Simulation summary

formula & space group & case & method & remark & result \\
\hline
α-AlF$_3$(01$\bar{1}$2) with an added AlF$_3$ monomer & - & ligand transfer F* + SiI(CH3)3 → I* + SiF(CH3)3, which hands I to the added Al atom (originally bonded to 5 F), 1.92 nm² cell & r²SCAN+rVV10 & the product has a lower form & new iodine–aluminum bond length in the product 2.44 Å \\
aqueous conversion of [Zr(C4H4O5)(OH)2(H2O)2] (distorted pentagonal bipyramidal, singlet, ligand bound by 1 alcohol OH and 2 carboxyl O, protonated at coordinated alcohol O) to [Zr(C4H4O5)(OH)2(H2O)] (octahedral, singlet, ligand bound by 1 alcohol OH and 2 carboxyl O, protonated at coordinated alcohol O) & - & balanced by liquid water; ligand, in any protonation state: L-malate & ωB97M-V/SMD//B3LYP-D4 with no outer waters & not checked against measurements & ΔG° at 25 °C 0.6 kJ/mol \\
2H-phase WSe$_2$ (P63/mmc) with 12.5% substitution of Ti for W (dopant density 2.0×10²¹ cm⁻³) & - & bulk layered crystal, periodic array of neutral dopants, at the undoped r2SCAN+rVV10 lattice, no spin-orbit coupling & TASK on r²SCAN+rVV10 geometries & not checked against measurements; its carriers are neither clearly free nor bound & doping-induced shift of the lowest level of the split conduction band edge 0.073 eV; fraction of conduction-band-edge spectral weight in the lowest of the split levels 66 %; doping-induced shift of the second-lowest level of the split conduction band edge 0.266 eV; spectral weight of the first excited sublevel of the split conduction band minimum (CBM) 23 % \\
wurtzite GaN & P63mc & Fe on Ga's site next to In on Ga's site, charge 0, spin 5/2, about Cs symmetry, nucleus: Ga with 4 N at 1.94 to 1.96 Å, 3.19 Å from the atom with the most spin, mean of 2 alike & hybrid DFT (HSE06) & the sign means little, as η is near 1 & ⁶⁹Ga quadrupole coupling constant -1.98 MHz; η$_Q$ 0.96 \\
ordered GeSe$_{0.75}$S$_{0.25}$ & P$\bar{1}$ & niobium-for-germanium substitution (NbGe), an ordered alloy, on the 2i site with 1 S + 2 Se neighbours at a mean 2.53 Å & DD-RSH-CAM & less sure for a partly filled d or f shell & (0/+) thermodynamic transition level above the valence band edge 0.57 eV; donor ionization energy (0/+) 0.84 eV; acceptor ionization energy (−/0) 1.24 eV; (−/0) thermodynamic transition level below the conduction band edge 0.17 eV \\
amorphous In-Zn oxide (In:Zn = 1:5) & - & O atom (bonded to 1 In and 3 Zn at 1.94 to 2.13 Å), defect-free, quenched sample 4 & DFT (r2SCAN) & such values missed their lab check; a learned potential made the glass & nuclear quadrupole coupling constant C_Q of ¹⁷O 1.75 MHz; asymmetry parameter η of the electric field gradient tensor 0.78 \\
gaseous CoCp(CO)(CNMe) & - & name: carbonyl(cyclopentadienyl)(methyl isocyanide)cobalt & r²SCAN-D4//ωB97X-D3(BJ) & the double hybrid and the other functionals disagree & ionization energy without geometry relaxation 6.51 eV \\
gas-phase dissociative electron attachment e⁻ + VCpF → VCp⁻ + F & - & - & CCSD(T)//ωB97X-D3(BJ) & not checked against measurements; a ground state's spin is unsure & thermochemical threshold at 0 K 6.39 eV \\
polar orthorhombic (Pca21) HfO$_2$ with La on 6.25% of the cation sites and compensating vacancies on 1.56% of the O sites & - & (001) film at +1% biaxial strain, one quasi-random Hf30La2O63 cell, uniform polarization reversal with oxygen crossing the cation planes, through Pbcm & DFT-PBEsol & not checked against measurements & energy barrier to polarisation reversal, ΔE$_b$ 157.6 meV per formula unit; energy of the polarization-reversed state with respect to the starting state, for a fixed dopant arrangement 5.7 meV per formula unit; spontaneous polarization P$_s$ (half the switched charge along c) 67.6 μC cm⁻² \\
cleavage of the Si–Ge bond by aqueous F⁻ in the Si(GeH$_3$)(SiH$_3$)(OH)-GeH$_3$ cluster model of SiGe & - & 3 further explicit waters, etchant at 1 mol/L, associative path & ωB97M-V/C-PCM//B3LYP-D4 & this method missed its lab check; ωB97M-V's barriers for Ge and SiGe are far above those from measured etch rates & effective activation Gibbs energy at 25 °C (maximum rise above the lowest preceding minimum, reactants included) 33.5 kJ/mol; log10 of the pseudo-first-order Eyring rate constant per bond in s⁻¹ at 25 °C and 1 mol/L etchant 6.9 \\
4H-SiC(0001), with one OH on each top Si atom & - & band of the O-H stretch of hydrogen-bonded OH bonded to Si (the 3rd highest in wavenumber of 3 such; one mode per cell) at the reacting site after the step O-H* + Hf(NMe2)4 → O-Hf(NMe2)3* + HNMe2, 1.0 nm² cell & r²SCAN+rVV10 & an idealized termination; the product may have lower forms & ω$_{harm}$ 2372 cm-1; harmonic frequency ω of the deuterated analog (D for H) 1752 cm-1 \\
bare Mo(110) & - & surface Mo atom (bonded to 2 H and 10 Mo; 0.1 Å above the adsorbate-free surface's top heavy atom) beside reacted SiH3(NMe2) (split into C2H6NSi (on Mo) and 3 × H (on Mo)), coverage 0.89 per nm² & RPBE ΔSCF on r²SCAN+rVV10 geometries & its lab check passed, but had no case like this; other products may be lower & Mo 3d5/2 BE (vs. E$_F$, one-point calibration to experiment) 227.84 eV; Mo 3d5/2 binding energy shift relative to the substrate peak -0.05 eV \\
SiH$_2$CH$_3$/NiSi(111) (Ni/Si termination, acac precoverage 1.9 × 10¹⁴ cm⁻²) & - & 1.54 nm² cell, acac: acetylacetonate & optB88-vdW//rev-vdW-DF2 & the same calculation in rev-vdW-DF2 missed its lab check on clean surfaces & reaction energy to form it from the gases CH$_4$, SiH$_4$ and H$_2$ -0.55 eV \\
amorphous indium gallium oxide with an atomic In:Ga ratio of 1:5 & - & In atom (bonded to 6 O and 1 H; to 6 O without the defect; 1.94 Å from the defect) at interstitial H (charge -1; as H on metal; nearest metals Ga at 1.9 Å, In at 1.9 Å, Ga at 3.0 Å, Ga at 3.2 Å and Ga at 3.5 Å) & DFT (r2SCAN) & such values missed their lab check, which had only other elements; a learned potential made the glass; usually not the lowest form at this charge; the sign means little, as η is near 1 & ¹¹⁵In quadrupole coupling C_Q (eQV_zz/h) -170 MHz; asymmetry parameter η of the electric field gradient tensor 0.95 \\
amorphous Ga$_2$O$_3$ & - & O atom (bonded to 3 Ga; 2.73 Å from the defect) at interstitial H (charge +1; as a hydroxyl; nearest metals Ga at 2.4 Å, Ga at 2.5 Å, Ga at 2.5 Å, Ga at 2.6 Å and Ga at 3.0 Å) & DFT (r2SCAN) & such values missed their lab check; a learned potential made the glass & nuclear quadrupole coupling constant C_Q of ¹⁷O 6.36 MHz; asymmetry parameter η of the electric field gradient tensor 0.58 \\
freestanding Hf$_{0.5}$Zr$_{0.5}$O$_2$ membrane with (001) faces and 6 cation layers, derived from the polar oIII polymorph (Pca2_1) & - & polar axis c, Hf and Zr in alternate planes, 1×2 cell, with 2 × (OH⁻ added on the positive face and H⁺ added on the negative face), doped with 1 Mg for Hf and 1 O vacancy per 53 Å² cell, dopants in the outermost cation layer at the polarization's positive face & r²SCAN on r²SCAN+rVV10 geometries & not checked against measurements; sensitive to the arrangement of H & ΔE$_{vac}$(doped) − ΔE$_{vac}$(undoped) with ΔE$_{vac}$ taken as positive minus negative polar face 0.35 eV \\
amorphous indium gallium oxide with an atomic In:Ga ratio of 2:1 & - & O atom (of a hydroxyl; neighbours Ga at 1.86 Å (which has 5 O), Ga at 1.96 Å (6 O); H at 1.014 Å; 1.01 Å from the defect) at an O vacancy holding two H (charge +2; as one H on metal and a hydroxyl; the missing O was bonded to 1 In and 2 Ga; nearest metals Ga at 1.8 Å, Ga at 2.0 Å, In at 2.6 Å, In at 3.3 Å and In at 3.3 Å) & DFT (r2SCAN) & not checked against measurements; a learned potential made the glass; includes a lasting rearrangement of the glass; without the cell's charged background, about 0.2 eV higher per unit of positive charge; with the core hole its sign may differ & initial-state O 1s core-level binding energy shift relative to the O average in the defect-free film 0.53 eV; O 1s BE shift (initial state only, same atom, defective minus pristine) 0.83 eV \\
rutile GeO2 & P42/mnm & N on O's site next to a vacancy of O, charge +4, C1 but nearly Cs symmetry, atom: the defect's N, with 1 O and 2 Ge as neighbours & DFT (r2SCAN) & - & highest local vibrational mode (LVM) frequency with only this atom allowed to move 956 cm-1; Einstein-oscillator wavenumber ν̃_E for one atom vibrating along its second-stiffest axis in an otherwise rigid lattice 898 cm-1; lowest vibrational wavenumber from the single-atom partial Hessian (all other atoms frozen) 216 cm-1 \\
MgO & - & rhodium-for-magnesium substitution (RhMg), net spin 1 μB at charge +2 and 0 μB at charge +1 & DD-r²SCAN & - & generalized coordinate change ΔQ, charge states +2/+1 1.02 amu^½ Å; largest atomic displacement between the +2 and +1 charge states 0.09 Å \\
ordered Hf$_{0.5}$Zr$_{0.5}$O$_2$ & Pc & hydrogen–aluminum complex (H$_\text{i}$–Al$_\text{Zr}$), net spin 1 μB at charge -1 and 0 μB at charge -2, in a metastable form at charge -1 & hybrid DFT (HSE06) & one charge is never the lowest (negative U); the host also self-traps holes; such barriers missed their lab check, and real ones can be far lower & classical barrier for hole capture at charge state -2 (configuration-coordinate diagram) 0.12 eV; Marcus barrier for hole capture in charge state -2 0.01 eV \\
amorphous SiO$_2$ with an areal OH density of 4.1 groups/nm² & - & reaction O-H* + O-B(OH)2* → (O)2B(OH)* + H2O (condensation; following O-H* + BCl3 → O-BCl2* + HCl and then O-BCl2* + H2O → O-BCl(OH)* + HCl and then O-BCl(OH)* + H2O → O-B(OH)2* + HCl; the grafted B is bonded to one O of the surface), 1.45 nm² cell & HSE06-D3(BJ)//r²SCAN+rVV10 & not checked against measurements; one patch of a glass that a learned potential made & activation energy 0.73 eV; reverse activation energy from the adsorbed products 0.91 eV \\
zircon-type HfSiO$_4$ & - & phosphorus–lanthanum complex (PSi–LaHf), charge -1, spin 1/2, about C1 symmetry, nucleus: O with 1 P at 1.67 Å and 2 Hf at 2.07 to 2.21 Å, 1.67 Å from the atom with the most spin & hybrid DFT (HSE06) & this charge is never the stable one & ¹⁷O HFC principal value A$_{ii}$ (lowest in magnitude) -108 MHz; ¹⁷O principal hyperfine coupling constant (middle by magnitude) -110 MHz; oxygen-17 hyperfine interaction tensor eigenvalue farthest from zero -189 MHz; core-polarisation term of the isotropic ¹⁷O HFCC 19.9 MHz \\
near-interface trivalent silicon (two N back bonds, one O back bond), Si$_2$N$_2$O on Si(001) & - & 3.4 Å into the amorphous Si2N2O from interface 2, total charge 0, reaction: Si• + HF → Si-F + H & RPBE + transition-state theory with a kT/h prefactor & one path at one site in one model; the released atom ends up bonded, not free; an end point may not be fully relaxed; more than one step, with one saddle converged; not checked against measurements & log10 k$_r$ (s⁻¹, ZPE-corrected, T = 125 °C) -8.4; log10 k$_r$ (s⁻¹, ZPE-corrected, T = 400 °C) 0.5 \\
amorphous LaAlO3 & - & reaction Al-O + H2O → Al-OH + H-O of one molecule with one Al-O bond, at one 1.75 Å bond picked as typical, with the attacked Al bonded to 4 O, and the leaving O to 2 Al and 2 La at angles of 85°, 121° and 126° to the bond & PBE0-D3(BJ) on r²SCAN+rVV10 geometries & not checked against measurements; a learned potential made the glass; other bonds change too; the search is unsure in glasses with a metal & energy of the pre-reaction complex relative to the gas-phase molecule and the bare glass 0.42 eV \\
CH$_3$C(C)CH$_3$ at Al-terminated ZrAl$_3$(110) (D0₂₃ phase) & - & - & RPBE//rev-vdW-DF2 & the same calculation in rev-vdW-DF2 missed its lab check & ΔE$_f$ [CH$_4$(g)/H$_2$(g) reference] 4.57 eV \\
amorphous indium gallium oxide with an atomic In:Ga ratio of 3:1 & - & O atom (neighbours Ga at 1.86 Å (which has 3 O), In at 2.06 Å (5 O), In at 2.21 Å (5 O); 2.45 Å from the defect) at an O vacancy holding one H (charge -1; as H on metal; the missing O was bonded to 2 In and 2 Ga; nearest metals Ga at 1.8 Å, In at 2.3 Å, In at 2.6 Å, Ga at 3.4 Å and Ga at 3.5 Å) & DFT (r2SCAN) & such values missed their lab check; a learned potential made the glass; the structure isn't a minimum in HSE06; it may ionize in a larger cell; metals trap two of the electrons, and in HSE06 such forms are almost never as stable as charge +1; includes a lasting rearrangement of the glass & nuclear quadrupole coupling constant C_Q of ¹⁷O 6.15 MHz; asymmetry parameter η of the electric field gradient tensor 0.29 \\
monoclinic HfO$_2$ & - & hydrogen–tungsten complex (H$_\text{i}$–W$_\text{Hf}$), net spin 1 μB at charge +2 and 2 μB at charge +1, in a metastable form at charge +1 & DD-r²SCAN & the pair isn't bound at some charges; the host also self-traps holes; such values missed their lab check & emission linewidth at 0 K for hole capture by the +1 charge state 0.55 eV \\
transition state in the aqueous oxidation of the Si-H bond of Si(GeH3)3-H (a cluster model of SiGe) by H2O2 with HCl & - & 3 further explicit waters, etchant at 1 mol/L, its parts already together, one-step oxidation; at this point: Si-O forms, H-O forms, Si-H breaks, O-O breaks and H transfer & B3LYP-D4/C-PCM & - & Si-H bond distance (bond to the leaving group) 1.568 Å; absolute value of the imaginary frequency 776 cm-1; Si-O distance (forming bond) 2.975 Å; angle between the incoming and leaving groups at the reaction center 8 deg \\
near-interface Ga dangling bond (3 × N back bonds) with NH$_2$ added, Si$_3$N$_4$ on polar Al$_{0.25}$Ga$_{0.75}$N faces & - & 0.6 Å into the Al0.25Ga0.75N from interface 1, the metal face, (0001), of Al0.25Ga0.75N against Si3N4 & HISS & one site in one model; the defect moves or rebonds away from this site; the site was built around H, so may be tight; a lower structure may be missing; the passivant also bonds to other atoms; its depth differs with its charge; not checked against measurements & binding energy of NH$_2$ (positive for bound) referenced to the free NH$_2$ radical, E$_F$ at the conduction-band minimum of Al$_{0.25}$Ga$_{0.75}$N 3.06 eV \\
amorphous indium gallium oxide with an atomic In:Ga ratio of 1:1 & - & O vacancy holding one H (charge 0; as H on metal; the missing O was bonded to 1 In and 2 Ga; nearest metals Ga at 2.0 Å, Ga at 2.3 Å, In at 2.4 Å, In at 2.7 Å and In at 3.5 Å) & HSE06 on r²SCAN geometries & not checked against measurements; a learned potential made the glass; this form is never the stable one in HSE06 & rms width of the whole ESR spectrum from In, Ga and H hyperfine coupling 302.9 mT; second-moment width √M$_2$ of the full In, Ga and H ESR hyperfine envelope omitting the nucleus with the largest share of M$_2$ 27.5 mT; normalized participation ratio of the spin density (~180-atom cell) 0.039 \\
single molybdenum adatom on Al(111) whose surface layer is a quarter Pb & - & - & transition-state theory on r²SCAN+rVV10 & not checked against measurements; the adatom is metastable, as it's lower once it enters or rearranges the surface; functionals disagree on its spin; the added element's arrangement is assumed; the prefactor is assumed, and may be tenfold off & hopping rate per path in the easiest direction at 25 °C 0.038 s⁻¹; hopping rate per path in the easiest direction at 100 °C 34 s⁻¹; hopping rate per path in the easiest direction at 250 °C 86000 s⁻¹; hopping rate per path in the easiest direction at 400 °C 7.1e+06 s⁻¹ \\
polar orthorhombic (Pca21) Hf0.5Zr0.5O2 with Zn on 3.12% of the cation sites and compensating vacancies on 1.56% of the O sites & - & clamped to the polar phase's (111) plane at 0% biaxial strain, in its own lowest orientation, one quasi-random Zr16Hf15ZnO63 cell & HSE06 on r²SCAN+rVV10 geometries & not checked against measurements & calculated energy band gap (counting any defect levels) 5.14 eV \\